Computed values

crystal & space group & system & functional & remark & result & lab value \\
\hline
P63/mmc Re(10-11) on Cmcm Ta3N5(110) & - & - & r2SCAN+rVV10 & - & smallest cross-interface atomic separation 2.05 Å; interface dipole potential 0.919 eV & - \\
ThCuAs2 & P4/nmm & (101) surface & DFT (r2SCAN) & - & electron work function 4.4 eV & - \\
theta-TaN & P$\bar{6}$m2, #187 & - & DFT (r2SCAN) & - & shear modulus 258 GPa; modulus of elasticity in tension 625 GPa & TaN (hcp): Young's modulus = 575.6 GPa \\
2D heterostructure Sb$_2$Te$_2$Se/Bi$_2$Te$_3$ & - & - & HSE06 with r2SCAN's spin-orbit shift & - & theoretical bandgap of the top layer 0.762 eV & - \\
Bi(0001)/Zr-terminated CaZrO$_3$(010) (orthorhombic perovskite type) & - & - & r2SCAN+rVV10 & this method failed a lab check: a work of adhesion's change between two substrates & interface separation energy 0.420 J m-2; interfacial work of adhesion (bounded above by 2γ of the metal) 0.415 J m-2; wetting angle 70.4 deg & - \\
I4$_1$/a SrAu$_2$O$_4$(112) on a P6$_3$/mmc BN(0001) substrate, coincidence cell 2 & - & - & r2SCAN+rVV10 with HSE06 band edges & - & valence band offset ΔE$_v$ (positive if lower in the substrate) -0.604 eV; conduction band offset ΔE$_c$ (positive if lower in the substrate) -2.99 eV & - \\
Fm$\bar{3}$m SrO(100) covered by P$\bar{4}$2$_1$m BaSe$_3$(001) & - & - & r2SCAN+rVV10 & - & work of separation per unit area 0.408 J m-2; smallest cross-interface atomic separation 2.70 Å; interface dipole potential 1.41 eV & - \\
I4/mcm W$_2$B(001) covered by Fm$\bar{3}$m Al(100) & - & - & r2SCAN+rVV10 & - & work of separation per unit area 4.59 J m-2; smallest cross-interface atomic separation 2.61 Å; work function of the film minus that of the substrate -0.855 eV & - \\
Im-3m Li(100) on Pm-3m LaCd(100), fit 3 & - & - & r2SCAN+rVV10 & - & work of separation per unit area 1.42 J m-2; smallest cross-interface atomic separation 2.58 Å; work function of the film minus that of the substrate -0.836 eV & - \\
Co(0001) on SrO(001) (rock salt structure) & - & - & r2SCAN+rVV10 & - & interface distance d$_{int}$ 2.53 Å & - \\
Pm$\bar{3}$m TiRu(111) on P$\bar{3}$m1 BaMg$_2$Bi$_2$(0001) & - & - & r2SCAN+rVV10 with HSE06 band edges & this method failed a lab check: a barrier's change between two metals on one substrate & φ$_{Bn}$ 0.452 eV & - \\
Fm$\bar{3}$m Pt(111) on Pnma SrV$_2$O$_6$(100) & - & - & r2SCAN+rVV10 with HSE06 band edges & this method failed a lab check: a barrier's change between two metals on one substrate & φ$_{Bn}$ 0.488 eV; φ$_{Bp}$ 3.72 eV & - \\
R32 Ni$_3$S$_2$(21$\bar{3}$1) on Cmcm BaCu$_4$S$_3$(011) & - & - & r2SCAN+rVV10 with HSE06 band edges & this method failed a lab check: a barrier's change between two metals on one substrate & φ$_{Bn}$ 0.458 eV; φ$_{Bp}$ 0.409 eV & - \\
Hf$_2$S & P6$_3$/mmc, #194 & - & DFT (r2SCAN) & - & enthalpy of formation -1.2 eV per atom & - \\
P41212 SiO2(101) on R-3 MgPdF6(0001) & - & - & r2SCAN+rVV10 & - & work of separation per unit area 2.34 J m-2; smallest cross-interface atomic separation 1.57 Å; interface dipole potential 1.09 eV & - \\
Pt$_3$Sn(111)/NaTaO$_3$(001) (orthorhombic perovskite type) & - & - & r2SCAN+rVV10 & this method failed a lab check: a work of adhesion's change between two substrates & interface separation energy 0.730 J m-2; interfacial work of adhesion (bounded above by 2γ of the metal) 0.732 J m-2; wetting angle 125 deg & - \\
Pbca ZnSb(001) covered by Fm$\bar{3}$m NbN(100) & - & - & r2SCAN+rVV10 & - & smallest cross-interface atomic separation 2.21 Å; interface dipole potential -1.24 eV & - \\
Cmcm CrB(010) covered by Fm$\bar{3}$m GdSb(100) & - & - & r2SCAN+rVV10 & - & work of separation per unit area 2.50 J m-2; smallest cross-interface atomic separation 2.64 Å; work function of the film minus that of the substrate -0.154 eV & - \\
F$\bar{4}$3m CdS(111)B covered by P$\bar{6}$m2 InSe(0001), coincidence cell 2 & - & - & r2SCAN+rVV10 & - & work of separation per unit area 0.411 J m-2; smallest cross-interface atomic separation 2.63 Å; interface dipole potential -0.256 eV & - \\
Ia$\bar{3}$ Ho$_2$O$_3$(110) on a Fd$\bar{3}$m Si(110) substrate & - & - & r2SCAN+rVV10 with HSE06 band edges & 4f levels left out & valence band offset ΔE$_v$ (positive if lower in the substrate) -3.80 eV; conduction band offset ΔE$_c$ (positive if lower in the substrate) 0.623 eV & - \\
2D heterostructure SnO/HfSSe & - & - & HSE06 with r2SCAN's spin-orbit shift & - & theoretical bandgap of the bottom layer 1.41 eV; theoretical bandgap of the top layer 3.96 eV & - \\
2D heterostructure WSi$_2$N$_4$/SnSb$_2$Te$_4$ & - & - & r2SCAN+rVV10 with HSE06 band edges & - & conduction band offset ΔE$_c$ (positive if lower in the bottom layer) 1.40 eV & - \\
Al$_{0.4375}$Ga$_{0.5625}$As/Ge heterojunction, (110) orientation, at the in-plane lattice constant of GaAs & - & - & HSE06 + spin-orbit coupling & this method failed a lab check: barrier for electrons & conduction band offset ΔE$_c$ (positive if lower in the first layer) -0.335 eV & - \\
2D heterostructure PbI$_2$/WSeTe & - & - & r2SCAN+rVV10 with HSE06 band edges & this method failed a lab check: barrier for holes & valence band offset ΔE$_v$ (positive if lower in the top layer) 2.13 eV & - \\
F$\bar{4}$3m HoNiSb(110) covered by Pnma Ir$_2$Si(010) & - & - & r2SCAN+rVV10 & this method failed a lab check: work of separation & work of separation per unit area 3.37 J m-2 & - \\
CH on BiOBr & - & - & r2SCAN+rVV10 with HSE06 band edges & unreliable, as it has next to no gap; this method failed a lab check: barrier for holes & valence band offset ΔE$_v$ (positive if lower in the top layer) -2.29 eV & - \\
amorphous La0.8B0.2O1.5 on 4H-SiC & - & - & r2SCAN with hybrid band edges & a learned potential made the glass & ΔE$_v$ (hole barrier) 1.93 eV & - \\
Pnma CsPbBr$_3$(010) covered by C2/c Ba$_2$ZnO$_3$(001) & - & - & r2SCAN+rVV10 & - & work of separation per unit area 1.11 J m-2; smallest cross-interface atomic separation 2.18 Å; interface dipole potential -2.63 eV & - \\
R$\bar{3}$c Ga$_2$O$_3$(10$\bar{1}$1) on an I4$_1$/a ZrGeO$_4$(001) substrate & - & - & r2SCAN+rVV10 with HSE06 band edges & - & valence band offset ΔE$_v$ (positive if lower in the substrate) 0.306 eV; conduction band offset ΔE$_c$ (positive if lower in the substrate) -0.881 eV & - \\
F$\bar{4}$3m AlAs(110) on a P4$_2$/mnm GeO$_2$(110) substrate & - & - & r2SCAN+rVV10 with HSE06 band edges & - & valence band offset ΔE$_v$ (positive if lower in the substrate) 1.98 eV; conduction band offset ΔE$_c$ (positive if lower in the substrate) 0.206 eV & - \\
V/Ge(110) metal-semiconductor junction & - & - & r2SCAN with HSE06 band edges & - & φ$_{Bn}$ 0.581 eV; φ$_{Bp}$ 0.0719 eV & - \\
In$_{0.25}$Al$_{0.75}$Sb/In$_{0.9375}$Ga$_{0.0625}$As$_{0.4375}$Sb$_{0.5625}$ heterojunction, (001) orientation, at the in-plane lattice constant of In$_{0.25}$Al$_{0.75}$Sb & - & - & HSE06 + spin-orbit coupling & a layer has next to no gap & conduction band offset ΔE$_c$ (positive if lower in the first layer) -1.23 eV; valence band offset ΔE$_v$ (positive if lower in the second layer) -0.164 eV; theoretical bandgap of the first layer 1.42 eV; theoretical bandgap of the second layer 0.0242 eV & - \\